Computed values

## copper cluster (n = 4) on a bare monoclinic-phase WO3(001) substrate, lowest flat-lying form
r2SCAN+rVV10 results
remark: the flat form isn't level
shortest Cu-Cu distance in the cluster: 2.29 Å
shortest distance to a surface O atom: 1.84 Å
net atomic charge summed over the cluster, Bader method: 1.59 e
net spin magnetisation of the cluster by Hirshfeld partitioning: 0.0 Bohr magnetons
E_adh, frozen free-cluster reference (positive = bound): 6.27 eV